Calculated properties

MACE-MPA-0 (machine-learned potential) predicts that the (010) facet of strontium palladium oxide Sr2PdO3 in Immm (7.9 Å film) has a surface energy of 0.93 J/m2.